Simulation summary

FeGaO$_{6}$Ru (P$\bar{3}$1c, #163), evaluated at temperature T = 300 K
functional: r²SCAN+U
cubic forces at classical thermal displacements percent of harmonic: 16
four phonon percent of heat carrying phonons scattering: 4
tunnelling percent of conductivity: 7

h-terbium indate, evaluated at temperature T = 300 K
functional: r2SCAN meta-GGA
cubic forces at classical thermal displacements percent of harmonic: 17
four phonon percent of heat carrying phonons scattering: 3
tunnelling percent of conductivity: 4

NiSO$_{4}$ (nickel sulfate) (Cmcm, #63), evaluated at temperature T = 300 K
functional: r²SCAN+U
cubic forces at classical thermal displacements percent of harmonic: 12
four phonon percent of heat carrying phonons scattering: 8
tunnelling percent of conductivity: 2

RhSbSe$_{4}$ (C2/m, #12), evaluated at temperature T = 600 K
functional: r²SCAN+rVV10
cubic forces at classical thermal displacements percent of harmonic: 21
four phonon percent of heat carrying phonons scattering: 9
tunnelling percent of conductivity: 1